formula  space group  system  theory  remark  result
Th2BiSe  R-3m  -  r2SCAN+rVV10  -  elastic shear modulus 33 GPa; Young's modulus E 89 GPa
PtTe  P4/nmm  -  r2SCAN+rVV10  -  density 11.91 g/cc; energy of cohesion 4.45 eV per atom; DOS at E_F 0.557 per eV per atom
Ni2B(111)  Fm-3m  no spin  r²SCAN  -  surface energy per unit area 2.0 J/m^2
GdAg4Cu4In3Ga4Se16  P-4  -  r2SCAN+rVV10  the magnetic order is undecided  largest local moment 6.99 μB; saturation magnetisation μ_0M_s 0.10 T; FM stabilisation energy against the most favourable competing order -2 meV per magnetic atom